Calculated properties

Formula	Symmetry	System	Theory	Remark	Result
monoclinic zirconium oxide	P2_1/c	biaxial ε∥ = -2%, (001) plane	PET-OMat-S (machine-learned potential)	-	energy difference ΔE with respect to the unstrained lattice 10.66 meV atom⁻¹; average in-plane stress (tensile positive) -7.241 GPa
BaCaNb2O6	P4/mmm	uniaxially strained by +0.75% along [100]	PET-MAD-S 1.6 (machine-learned potential)	-	energy difference ΔE with respect to the unstrained lattice 0.671 meV atom⁻¹; axial stress under uniaxial loading (tensile positive) 2.181 GPa
Si3Sn	P3m1	biaxial ε∥ = +1.6%, (0001) plane	revPBE	-	energy difference ΔE with respect to the unstrained lattice 5.761 meV atom⁻¹; average in-plane stress (tensile positive) 2.325 GPa
cubic Laves phase Au2Pb	-	ε_biax = +3.6% in the (110) plane, all other strains zero	EAM (force field)	-	energy difference ΔE with respect to the unstrained lattice 34.43 meV atom⁻¹; average in-plane stress (tensile positive) 6.541 GPa
SnSi3C4	P3m1	+2.25% biaxial strain in the (0001) plane, other dimensions held	PET-MAD-S 1.6 (machine-learned potential)	-	energy difference ΔE with respect to the unstrained lattice 17.99 meV atom⁻¹; average in-plane stress (tensile positive) 10.47 GPa
SrAl4	I4/mmm	+1.5% uniaxial strain along [001]	DFT (PBE)	-	energy difference ΔE with respect to the unstrained lattice 1.518 meV atom⁻¹; axial stress under uniaxial loading (tensile positive) 1.477 GPa
As3Ga4In4P5	Cm	+1.6% [010] uniaxial strain, lateral dimensions fixed	DFT (PBE)	-	energy difference ΔE with respect to the unstrained lattice 2.096 meV atom⁻¹; axial stress under uniaxial loading (tensile positive) 1.766 GPa
As4Ga5P	R3m	biaxial ε∥ = +2%, (0001) plane	DFT (PBE)	-	energy difference ΔE with respect to the unstrained lattice 7.935 meV atom⁻¹; average in-plane stress (tensile positive) 2.757 GPa
Cd2O8SSe	Pm	biaxial ε∥ = +2%, (001) plane	DFT (PBE)	-	energy difference ΔE with respect to the unstrained lattice 2.772 meV atom⁻¹; average in-plane stress (tensile positive) 1.832 GPa
CSi3	P3m1	ε_biax = +1% in the (0001) plane, all other strains zero	Tersoff (force field)	-	energy difference ΔE with respect to the unstrained lattice 2.059 meV atom⁻¹; average in-plane stress (tensile positive) 2.250 GPa
Cd2Mg2O7Zn3	R3m	biaxial ε∥ = -1.2%, (0001) plane	SevenNet-0 (machine-learned potential)	-	energy difference ΔE with respect to the unstrained lattice 2.228 meV atom⁻¹; average in-plane stress (tensile positive) -2.210 GPa
cubic perovskite BZO	-	+2.4% [111] uniaxial strain, lateral dimensions fixed	DFT (LDA)	-	energy difference ΔE with respect to the unstrained lattice 7.039 meV atom⁻¹; axial stress under uniaxial loading (tensile positive) 6.665 GPa
Cd3O8Sn5	Cm	biaxial ε∥ = +1.2%, (001) plane	rVV10	-	energy difference ΔE with respect to the unstrained lattice 0.613 meV atom⁻¹; average in-plane stress (tensile positive) 0.453 GPa
CMg3Te	Pm-3m	biaxial ε∥ = +0.8%, (001) plane	PET-OMat-S (machine-learned potential)	-	energy difference ΔE with respect to the unstrained lattice 0.962 meV atom⁻¹; average in-plane stress (tensile positive) 1.038 GPa
N2NbZr	I4_1/amd	ε_biax = +3% in the (001) plane, all other strains zero	WC	doubtful: it includes the strain energy of another functional's geometry	energy difference ΔE with respect to the unstrained lattice 21.35 meV atom⁻¹
Cd2MgO4Zn	Cmc2_1	ε_biax = -3.6% in the (010) plane, all other strains zero	DFT (r2SCAN)	doubtful	energy difference ΔE with respect to the unstrained lattice 30.87 meV atom⁻¹
LaYSc2O6	P-3m1	+3% biaxial strain in the (10-10) plane	MACE-MPA-0 (machine-learned potential)	-	energy difference ΔE with respect to the unstrained lattice 15.73 meV atom⁻¹; average in-plane stress (tensile positive) 5.598 GPa
lanthanum gadolinium oxide (LaGdO3)	P3m1	ε_biax = +2% in the (0001) plane, all other strains zero	MACE-MPA-0 (machine-learned potential)	-	energy difference ΔE with respect to the unstrained lattice 11.85 meV atom⁻¹; average in-plane stress (tensile positive) 5.847 GPa
HfMgO12Sc6	C2	biaxial ε∥ = -0.5%, (001) plane	DFT (PBE)	-	energy difference ΔE with respect to the unstrained lattice 0.444 meV atom⁻¹; average in-plane stress (tensile positive) -0.889 GPa
Ba2TiSnO6	P4/mmm	+2.4% uniaxial strain along [001], other dimensions held	DFT (r2SCAN)	-	energy difference ΔE with respect to the unstrained lattice 6.765 meV atom⁻¹; axial stress under uniaxial loading (tensile positive) 6.459 GPa
zinc-blende aluminium arsenide	-	ε_biax = -3% in the (001) plane, all other strains zero	DFT (PBE)	-	energy difference ΔE with respect to the unstrained lattice 21.82 meV atom⁻¹; average in-plane stress (tensile positive) -5.230 GPa
rutile titania	-	uniaxially strained by +1.2% along [001]	Buckingham (force field)	-	energy difference ΔE with respect to the unstrained lattice 1.641 meV atom⁻¹; axial stress under uniaxial loading (tensile positive) 4.306 GPa
AlAs2Ga	R3m	biaxial ε∥ = -1.6%, (0001) plane	DFT (PBEsol)	-	energy difference ΔE with respect to the unstrained lattice 6.146 meV atom⁻¹; average in-plane stress (tensile positive) -2.687 GPa
Al2AsP	R3m	biaxial ε∥ = +2.4%, (0001) plane	DFT (PBEsol)	-	energy difference ΔE with respect to the unstrained lattice 12.70 meV atom⁻¹; average in-plane stress (tensile positive) 3.836 GPa